DFT results

Al3Sc (Pm-3m), L12 structure, in shear on (001) along [110], other stresses relaxed by r2SCAN meta-GGA → volumetric strain at a shear strain of 1.4% 0.0 %, volumetric strain at a shear strain of 3.5% 0.1 %, volumetric strain at a shear strain of 7% 0.5 %, volumetric strain at a shear strain of 10.5% 1.2 %, volumetric strain at a shear strain of 14% 2.1 %, volumetric strain at a shear strain of 17.5% 3.3 %
Cu (Fm-3m), ordered W-for-Cu substitution (1 per 16 Cu sites), neutral Cu15W cell of space group Im-3m, uniaxial tension along [110], other stress components relaxed by r2SCAN meta-GGA → relative change in volume ΔV/V_0 under 1% tensile strain 0.3 %, relative change in volume ΔV/V_0 under 2.5% tensile strain 0.7 %, relative change in volume ΔV/V_0 under 5% tensile strain 1.1 %, relative change in volume ΔV/V_0 under 6.2% tensile strain 1.2 %, relative change in volume ΔV/V_0 under 6.9% tensile strain 1.2 %, relative change in volume ΔV/V_0 under 7.5% tensile strain 1.3 %
Ni3Sn4 (C2/m), Ni3Sn4-type structure, axes b < c < a, β = 105°, in shear on (100) along [010], other stresses relaxed by r2SCAN meta-GGA → volumetric strain at a shear strain of 21% 2.6 %, volumetric strain at a shear strain of 24.5% 3.6 %, volumetric strain at a shear strain of 26.2% 4.2 %, volumetric strain at a shear strain of 28% 5.0 %
InAs (F-43m), in shear on (001) along [100], other stresses relaxed by r2SCAN meta-GGA (remark: past the peak, where the crystal may have given way) → volumetric strain at a shear strain of 31.5% -9.7 %
Ni3Si (Pm-3m), L12 structure, in tension along [100], other stresses relaxed by r2SCAN meta-GGA (remark: run without spin, though a magnetic state lies lower at the highest stress; past the first instability in r2SCAN) → relative change in volume ΔV/V_0 under 5% tensile strain 2.0 %, relative change in volume ΔV/V_0 under 7.5% tensile strain 3.2 %, relative change in volume ΔV/V_0 under 10% tensile strain 4.6 %, relative change in volume ΔV/V_0 under 12.5% tensile strain 6.0 %, relative change in volume ΔV/V_0 under 15% tensile strain 7.5 %, relative change in volume ΔV/V_0 under 17.5% tensile strain 9.0 %
ZnS (F-43m), stretched along [111], otherwise unconstrained by r2SCAN meta-GGA → relative change in volume ΔV/V_0 under 1% tensile strain 0.5 %, relative change in volume ΔV/V_0 under 2.5% tensile strain 1.3 %, relative change in volume ΔV/V_0 under 5% tensile strain 2.7 %, relative change in volume ΔV/V_0 under 7.5% tensile strain 4.3 %, relative change in volume ΔV/V_0 under 10% tensile strain 6.0 %, relative change in volume ΔV/V_0 under 12.5% tensile strain 8.1 %
Ru (Fm-3m), (111)[11-2] shear at a constant hydrostatic pressure of 8 GPa, other stress components relaxed, stress and strain relative to the hydrostatic state by r2SCAN meta-GGA (remark: past the first instability in r2SCAN) → volumetric strain at a shear strain of 10.5% 0.4 %, volumetric strain at a shear strain of 14% 0.7 %, volumetric strain at a shear strain of 17.5% 1.1 %, volumetric strain at a shear strain of 21% 1.5 %, volumetric strain at a shear strain of 24.5% 1.9 %
ZnO (P6_3mc), wurtzite phase, (0001) biaxial tension, equal in-plane strains, zero stress normal to the plane by r2SCAN meta-GGA → ΔV/V_0 at 0.8% biaxial strain 0.8 %, ΔV/V_0 at 2% biaxial strain 1.8 %, ΔV/V_0 at 4% biaxial strain 3.3 %, ΔV/V_0 at 5% biaxial strain 3.7 %, ΔV/V_0 at 5.5% biaxial strain 3.7 %, ΔV/V_0 at 6% biaxial strain 3.6 %